HSE06 run on Ba4 Hg1 (No. 87) finished: lowest optical-branch frequency at the BZ center (negative for an imaginary mode) = 41.29 1/cm
rev-vdW-DF2 run on Ba2 In1 Si3 (No. 8) (remark: doubtful: it includes the strain energy of another functional's geometry) finished: heat of formation = -0.34 eV per atom
optB88-vdW run on InSb3STeSe4 (Cm) (remark: doubtful: it includes the strain energy of another functional's geometry) finished: heat of formation = -0.30 eV per atom
LDA run on Al2 Br6 Pb1 (No. 146) finished: average volume per atom = 30.9 Å³ per atom
PBEsol run on Al2 As4 B1 Ga1 (No. 25) finished: electron effective mass m* = 0.21 m0
PET-OMat-S (machine-learned potential) run on Cd1 Hg1 Mg2 Te6 Zn2 (No. 3), -1.2% biaxial strain in the (001) plane (remark: without LO-TO splitting) finished: highest Γ-point phonon frequency = 265 1/cm
PBEsol run on InAu2AsS4 (P1), at 2 GPa (remark: doubtful) finished: b = 6.017 angstrom, ΔV/V0 = -12.65 %
PET-OMat-S (machine-learned potential) run on Mn1 Si2 (No. 181), on the lattice of VSi2 (remark: without LO-TO splitting) finished: highest Γ-point phonon frequency = 406 1/cm
LDA run on epsilon-InSe (No. 187), +0.8% uniaxial strain along [0001] finished: average volume per atom = 27.7 Å³ per atom
HSE06 run on Cd5 S4 Se1 (No. 160), at 4 GPa (remark: without LO-TO splitting) finished: highest Γ-point phonon frequency = 319 1/cm
r2SCAN run on AlBPSb (P3m1), +1% biaxial strain in the (0001) plane finished: average volume per atom = 19.9 Å³ per atom
HSE06 run on CdZn2SSe2 (I-4m2), on the lattice of MgZn2SSe2 finished: calculated direct gap Eg,dir = 2.254 eV
HSE06 run on InSnSb (F-43m) (remark: without LO-TO splitting) finished: highest Γ-point phonon frequency = 99 1/cm
PBEsol run on Ag3 Si1 (No. 25) finished: density of electronic states g(E) within roughly 0.2 eV on either side of the Fermi level = 0.296 states/eV per atom, ⟨vF⟩ = 9.292 10⁵ m/s, Hill shear modulus = 21.34 GPa, aggregate Young's modulus Y (VRH) = 60.37 GPa, Poisson's ratio νH in the Hill approximation = 0.415, aggregate compressional wave velocity VP = 4.029 km/s
AM05 run on Ag1 Ge1 Zn1 (No. 216) finished: bulk modulus K = 81 GPa
r2SCAN+D3(BJ)-ATM run on YTiInAl (P4mm) (remark: not the ground state) finished: magnetization M = 0.25 μ_B/atom